{"formula": "the reactant complex of the gas-phase oxidative addition RhCl3 + N2H4 → Rh(NH2)2Cl3", "case": "singlet", "xc": "ωB97M-V//ωB97X-D3(BJ)", "remark": "not checked against measurements; a ground state's spin is unsure", "H(298 K) − ΣH(free reactants, 298 K) [kJ/mol]": -184.8}
{"formula": "product complex (PC) for the ligand exchange WO2(C2H5)Cl(g) + Zn(C2H5)2(g) → WO2(C2H5)2(g) + Zn(C2H5)Cl(g)", "case": "singlet", "xc": "ωB97M-V//ωB97X-D3(BJ)", "remark": "not checked against measurements", "H(298 K) − ΣH(free reactants, 298 K) [kJ/mol]": -111.1}
{"formula": "the reactant complex of the gas-phase protolysis MoH2(EtCp)2 + HCl → MoH2(EtCp)Cl + EtCpH", "case": "singlet; EtCpH: 1-ethylcyclopentadiene", "xc": "r2SCAN-D4//ωB97X-D3(BJ)", "remark": "not checked against measurements", "H(298 K) − ΣH(free reactants, 298 K) [kJ/mol]": -39.7}
{"formula": "the reactant complex of the gas-phase ligand exchange AlH(CH3)2 + Al(N(CH3)2)3 → AlH(N(CH3)2)(CH3) + Al(N(CH3)2)2(CH3)", "case": "singlet", "xc": "PW6B95-D3(BJ)//ωB97X-D3(BJ)", "remark": "not checked against measurements", "H(298 K) − ΣH(free reactants, 298 K) [kJ/mol]": -174.0}
{"formula": "the reactant complex of the gas-phase protolysis RhCl3 + CH3SH → Rh(CH3S)Cl2 + HCl", "case": "singlet", "xc": "PW6B95-D3(BJ)//ωB97X-D3(BJ)", "remark": "not checked against measurements; a ground state's spin is unsure", "H(298 K) − ΣH(free reactants, 298 K) [kJ/mol]": -143.6}
{"formula": "product complex of the gas-phase protolysis MoH2(EtCp)2 + N2H4 → MoH2(NH2NH)(EtCp) + EtCpH", "case": "singlet; EtCpH: 1-ethylcyclopentadiene", "xc": "PBE0-D3(BJ)//ωB97X-D3(BJ)", "remark": "not checked against measurements", "H(298 K) − ΣH(free reactants, 298 K) [kJ/mol]": 86.9}
{"formula": "prereaction complex for gas-phase formation of Nb(HCOO)(CH3)3Cl and HCl from Nb(CH3)3Cl2 and HCOOH by protonolysis", "case": "singlet", "xc": "PBE0-D3(BJ)//ωB97X-D3(BJ)", "remark": "not checked against measurements", "H(298 K) − ΣH(free reactants, 298 K) [kJ/mol]": -29.3}
{"formula": "intermediate in the gas-phase ligand metathesis MoH(O)2Cl + BH3 → MoH2(O)2 + BH2Cl", "case": "singlet, whose only reacting bonds are the old Mo-Cl and the new Mo-H, off the path", "xc": "PW6B95-D3(BJ)//ωB97X-D3(BJ)", "remark": "not checked against measurements", "H(298 K) − ΣH(free reactants, 298 K) [kJ/mol]": -154.4}
{"formula": "product complex of the gas-phase ligand exchange ScBr3 + Al(N(CH3)2)3 → Sc(N(CH3)2)Br2 + Al(N(CH3)2)2Br", "case": "singlet", "xc": "r2SCAN-D4//ωB97X-D3(BJ)", "remark": "not checked against measurements", "H(298 K) − ΣH(free reactants, 298 K) [kJ/mol]": -245.8}
{"formula": "product complex (PC) for the ligand exchange GaF3(g) + Ga(CH3)3(g) → Ga(CH3)F2(g) + Ga(CH3)2F(g)", "case": "singlet", "xc": "PBE0-D3(BJ)//ωB97X-D3(BJ)", "remark": "not checked against measurements", "H(298 K) − ΣH(free reactants, 298 K) [kJ/mol]": -239.4}
{"formula": "reactant complex of the gas-phase ligand exchange Ru(MeCp)2 + Al(CH3)3 → Ru(MeCp)(CH3) + Al(MeCp)(CH3)2", "case": "singlet", "xc": "PW6B95-D3(BJ)//ωB97X-D3(BJ)", "remark": "not checked against measurements", "H(298 K) − ΣH(free reactants, 298 K) [kJ/mol]": -33.4}
{"formula": "product complex of the gas-phase ligand exchange MoO2(acac)2 + BCl3 → MoO2(acac)Cl + BCl2OC(CH3)(CHC(CH3)(O))", "case": "singlet; acac: acetylacetonate", "xc": "ωB97M-V//ωB97X-D3(BJ)", "remark": "not checked against measurements", "H(298 K) − ΣH(free reactants, 298 K) [kJ/mol]": -146.5}
{"formula": "an intermediate of the gas-phase reaction Hf(CH3)2Cp2 + Si(OH)3(Si(OH)3) → Hf(Si(OH)3)(CH3)Cp2 + Si(OH)3(CH3)", "case": "singlet, whose only reacting bonds are the old Si-Si and the new Si-C; second reactant: a molecular model of an oxygen vacancy, which is an Si-Si bond; surface modeled: silica", "xc": "r2SCAN-D4//ωB97X-D3(BJ)", "remark": "not checked against measurements", "H(298 K) − ΣH(free reactants, 298 K) [kJ/mol]": -79.1}
{"formula": "intermediate in the gas-phase ligand metathesis MoOCl3 + Zn(C2H5)2 → MoO(C2H5)Cl2 + Zn(C2H5)Cl", "case": "doublet, with both the old and the new bonds, off the path", "xc": "ωB97M-V//ωB97X-D3(BJ)", "remark": "not checked against measurements", "H(298 K) − ΣH(free reactants, 298 K) [kJ/mol]": -68.1}
{"formula": "the reactant complex of the gas-phase protolysis RhCl(PF3)2 + (CH3)2NNH2 → Rh(CH3N(CH3)NH)(PF3)2 + HCl", "case": "singlet", "xc": "r2SCAN-D4//ωB97X-D3(BJ)", "remark": "not checked against measurements", "H(298 K) − ΣH(free reactants, 298 K) [kJ/mol]": -159.9}
{"formula": "product complex for the gas-phase protonolysis reaction HfH2I2 + H2 → HfH3I + HI", "case": "singlet", "xc": "PW6B95-D3(BJ)//ωB97X-D3(BJ)", "remark": "not checked against measurements", "H(298 K) − ΣH(free reactants, 298 K) [kJ/mol]": 159.9}
{"formula": "entrance-channel complex of the gas-phase SnCl2 + SiH2Cl2 → Sn(SiHCl2)Cl + HCl silylation", "case": "singlet", "xc": "PBE0-D3(BJ)//ωB97X-D3(BJ)", "remark": "not checked against measurements", "H(298 K) − ΣH(free reactants, 298 K) [kJ/mol]": -28.9}
{"formula": "reactant complex of the gas-phase reaction MoCp2 + cyclo[NHSiH2NHSiH2] → MoH(cyclo[NSiH2NHSiH2])Cp2", "case": "triplet; second reactant: a molecular model of a silazane ring of two Si; surface modeled: silicon nitride", "xc": "PBE0-D3(BJ)//ωB97X-D3(BJ)", "remark": "not checked against measurements; a structure keeps a stray imaginary mode", "H(298 K) − ΣH(free reactants, 298 K) [kJ/mol]": -22.7}
{"formula": "product complex of the gas-phase ligand exchange Nb(N(CH3)2)5 + Al(CH3)3 → Nb(N(CH3)2)4(CH3) + Al(N(CH3)2)(CH3)2", "case": "singlet", "xc": "PW6B95-D3(BJ)//ωB97X-D3(BJ)", "remark": "not checked against measurements", "H(298 K) − ΣH(free reactants, 298 K) [kJ/mol]": -90.0}
{"formula": "the product complex of the gas-phase ligand exchange W(CH3)3F3 + Al(CH3)3 → W(CH3)4F2 + Al(CH3)2F", "case": "singlet", "xc": "PBE0-D3(BJ)//ωB97X-D3(BJ)", "remark": "not checked against measurements", "H(298 K) − ΣH(free reactants, 298 K) [kJ/mol]": -147.3}
{"formula": "pre-reaction complex of the gas-phase protolysis TaI5 + (CH3)3CNH2 → Ta((CH3)3CNH)I4 + HI", "case": "singlet", "xc": "ωB97M-V//ωB97X-D3(BJ)", "remark": "not checked against measurements", "H(298 K) − ΣH(free reactants, 298 K) [kJ/mol]": -112.8}
{"formula": "reactant complex (RC) for the ligand-exchange reaction InH2(CH3) + BH3 → InH3 + BH2CH3 in the gas phase", "case": "singlet", "xc": "r2SCAN-D4//ωB97X-D3(BJ)", "remark": "not checked against measurements", "H(298 K) − ΣH(free reactants, 298 K) [kJ/mol]": -153.1}
{"formula": "the reactant complex of the gas-phase abstraction Ga(C2H5)3 + CH3 → Ga(CH3CH)(C2H5)2 + CH4", "case": "doublet", "xc": "ωB97M-V//ωB97X-D3(BJ)", "remark": "not checked against measurements", "H(298 K) − ΣH(free reactants, 298 K) [kJ/mol]": -21.6}
{"formula": "product complex (PC) for the ligand exchange GaH(C2H5)2(g) + AlH3(g) → GaH2(C2H5)(g) + AlH2(C2H5)(g)", "case": "singlet", "xc": "PW6B95-D3(BJ)//ωB97X-D3(BJ)", "remark": "not checked against measurements", "H(298 K) − ΣH(free reactants, 298 K) [kJ/mol]": -142.8}